| formula | space group | system | functional | calculated Eg (direct) [eV] |
|---|---|---|---|---|
| Ag4GeS6Si | Cm | at 6 GPa | LDA | 1.262 |
| Cl2PbSSr | P2/m | - | r²SCAN | 2.576 |